* FeAlO3 in R-3: r2SCAN+U bulk elastic modulus 233 GPa